Q: What does r2SCAN+rVV10 on rescaled r2SCAN geometries give for a neutral Ta vacancy in TiTaN2 [I41/amd] (reconstructed, with one Ti atom moved from its own site to a site of Ta, removed Ta referred to the pure element) (remark: not checked against measurements; the real crystal is probably full of vacancies, unlike this ideal one)?
A: The formation energy is -0.57 eV.

Task: estimate the PBEsol on rescaled r2SCAN geometries result for a neutral B vacancy in HfB2 [P6/mmm] (removed B referred to the pure element) (remark: not checked against measurements).
Answer: formation energy 3.05 eV